amorphous HfO2 with 6.7 OH per nm², reaction [C5H7O2]* + Ru(tmm)(CO)3 → [C5H7O2]Ru(tmm)(CO)2* + CO (Ru(tmm)(CO)3 = tricarbonyl(trimethylenemethane)ruthenium) at a full inhibitor layer of acetylacetone (enol) (bound by Hacac + OH* → C5H7O2* + H2O; 3.3 per nm²), 1.19 nm² cell, gas at 10 Pa by transition-state theory on optB88-vdW//r2SCAN+rVV10 (remark: not checked against measurements; one patch of a glass that a learned potential made; with estimated vibrations) => Arrhenius activation energy of the reaction from the adsorbed state (250 °C) 2.18 eV, log10 of the rate constant of the reaction from the adsorbed state in s⁻¹ (250 °C) -7.8, log10 of the reverse rate constant in s⁻¹ (250 °C) 8.8, log10 of the reaction probability per collision (250 °C) -19.5
amorphous Si3N4 with 4.3 NH2 and 4.3 NH per nm², reaction butanal → C4H8O* (in which the surface's Si-N bond parts), 1.16 nm² cell, gas at 10 Pa by transition-state theory on ωB97M-V//r2SCAN+rVV10 (remark: r2SCAN+rVV10 missed its lab check on sticking probabilities; its edge-sharing tetrahedra may be unusually reactive; one patch of a glass that a learned potential made; the slab has a lower form) => Arrhenius activation energy of the reaction from the adsorbed state (250 °C) 0.90 eV, log10 of the rate constant of the reaction from the adsorbed state in s⁻¹ (250 °C) 2.5, log10 of the reverse rate constant in s⁻¹ (250 °C) -3.7, log10 of the forward rate per site in s⁻¹, ignoring the reverse reaction (250 °C) -3.9
methylated amorphous SiO2 (a model of SiOCH), with 2.8 Si-CH3 and 1.4 OH per nm², reaction O-H* + SiH2I2 → O-SiH2I* + HI, 1.45 nm² cell, gas at 10 Pa by transition-state theory on r2SCAN+rVV10 (remark: this method missed its lab check on sticking probabilities; one patch of a glass that a learned potential made; the slab may have a lower form) => Arrhenius activation energy of the reaction from the adsorbed state (250 °C) 0.82 eV, log10 of the prefactor of the reaction from the adsorbed state in s⁻¹ (250 °C) 11.2, log10 of the rate constant of the reaction from the adsorbed state in s⁻¹ (250 °C) 3.3, log10 of the reverse rate constant in s⁻¹ (250 °C) 0.8, log10 of the reaction probability per collision (250 °C) -9.4
bare W(110), reaction HfCp2Cl2 → Hf(C5H5)2Cl* + Cl* (HfCp2Cl2 = dichlorobis(cyclopentadienyl)hafnium) at a full inhibitor layer of acetylacetone (enol) (bound by Hacac → C5H7O2* + ½ H2; 2.7 per nm²), 1.48 nm² cell, gas at 10 Pa by transition-state theory on r2SCAN+rVV10 (remark: not checked against measurements; other bonds change too; the inhibitors move aside, over an unknown barrier; with estimated vibrations) => Arrhenius activation energy of the reaction from the adsorbed state (250 °C) 0.41 eV, log10 of the prefactor of the reaction from the adsorbed state in s⁻¹ (250 °C) 12.0, log10 of the rate constant of the reaction from the adsorbed state in s⁻¹ (250 °C) 8.0, log10 of the forward rate per site in s⁻¹, ignoring the reverse reaction (250 °C) -1.4
non-crystalline Al<sub>2</sub>O<sub>3</sub> with 7.2 surface OH groups per square nanometer, reaction [C2H3O2]* + Mo(CO)6 → [C2H3O2]Mo(CO)5* + CO at a full inhibitor layer of acetic acid (bound by AcOH + OH* → C2H3O2* + H2O; 5.4 per nm²), less one molecule per cell,, surface cell area 1.11 nm², p = 10 Pa by transition-state theory on rev-vdW-DF2//r2SCAN+rVV10 (remark: not checked against measurements; one patch of a glass that a learned potential made; the reference layer relaxed to a lower form; the slab has a lower form; with estimated vibrations) => Arrhenius activation energy of the reaction from the adsorbed state (250 °C) 1.24 eV, log10 of the rate constant of the reaction from the adsorbed state in s⁻¹ (250 °C) 0.3, log10 of the reverse rate constant in s⁻¹ (250 °C) 8.6, log10 of the reaction probability per collision (250 °C) -11.8
bare Ru(0001), reaction Hf(NMe2)4 → C8H23HfN4* + H* (by C-H scission; Hf(NMe2)4 = tetrakis(dimethylamido)hafnium) at a full inhibitor layer of 1,3-dimethylimidazol-2-ylidene (bound by IMe → C5H7N2* + ½ H2; 3.8 per nm²), 1.57 nm² cell, gas at 10 Pa by transition-state theory on optB88-vdW//r2SCAN+rVV10 (remark: not checked against measurements; a higher saddle may lie on the way; with estimated vibrations) => Arrhenius activation energy of the reaction from the adsorbed state (250 °C) 2.85 eV, log10 of the rate constant of the reaction from the adsorbed state in s⁻¹ (250 °C) -18.9, log10 of the reaction probability per collision (250 °C) -30.7
bare TiN(100), reaction [C4H9O3P]H* + MoCl5 → [C4H9O3P]MoCl4* + HCl at a full inhibitor layer of butylphosphonic acid (bound by BuPO3H2 → PC4H10O3* + ½ H2; 5.6 per nm²), less one molecule per cell,, 1.78 nm² cell, gas at 10 Pa by transition-state theory on rev-vdW-DF2//r2SCAN+rVV10 (remark: not checked against measurements; an unconfirmed saddle; each molecule is taken to wait as the bound ion; the adsorbed precursor is ionized, so this holds only at about one per cell; with estimated vibrations) => Arrhenius activation energy of the reaction from the adsorbed state (400 °C) 1.31 eV, log10 of the rate constant of the reaction from the adsorbed state in s⁻¹ (400 °C) 1.0